DFT results

We ran DFT-r2SCAN on Zn$_7$GaAl$_4$ [P-3m1] and found that its reflectance at a wavelength of 450 nm is 85 %, its reflectance at a wavelength of 550 nm is 82 %, its reflectance at a wavelength of 633 nm is 82 % and its reflectance at a wavelength of 650 nm is 82 %.
When YMnCoC$_2$ [I-4m2] is calculated with DFT-r2SCAN, the reflectance at a wavelength of 450 nm is 41 %, the reflectance at a wavelength of 550 nm is 50 %, the reflectance at a wavelength of 633 nm is 52 % and the reflectance at a wavelength of 650 nm is 52 %.